* HfZrO₄ (Pc), complex formed by substitutional Si on the Hf site and substitutional Si on the Hf site, polar orthorhombic phase, Hf and Zr in alternate (001) planes, charge -1, spin 1/2, about C1 symmetry, nucleus: Hf with 7 O at 2.04 to 2.33 Å, 3.53 Å from the atom with the most spin: DD-PBE0 on HSE06 geometries (remark: this charge is never the stable one) site spin magnetisation (Voronoi-cell integration) 0.008 electrons
* monoclinic HfO₂ (P2₁/c), complex formed by substitutional N on the O site and substitutional Sc on the Hf site, charge -1, spin 1/2, on the O site with 4 Hf at a mean 2.20 Å, about C1 symmetry, nucleus: Hf with 6 O at 2.03 to 2.29 Å and 1 N at 2.13 Å, 2.13 Å from the atom with the most spin: DD-PBE0 on HSE06 geometries (remark: this charge is never the stable one) site spin magnetisation (Voronoi-cell integration) -0.004 electrons
* beta-Si₃N₄ (P6₃/m), substitutional Tc on the Si site, charge +1, spin 1, about Cs symmetry, nucleus: Si with 4 N at 1.71 to 1.75 Å, 3.13 Å from the atom with the most spin: r2SCAN on HSE06 geometries site spin magnetisation (Voronoi-cell integration) 0.009 electrons
* 4H-SiC (P6₃mc), complex formed by substitutional Mg on the Si site and a native C interstitial, 4H polytype, charge +1, spin 1/2, on the quasi-cubic site of Si, about Cs symmetry, nucleus: Si with 4 C at 1.88 to 1.91 Å, 2.39 Å from the atom with the most spin: PBEsol on HSE06 geometries site spin magnetisation (Voronoi-cell integration) 0.042 electrons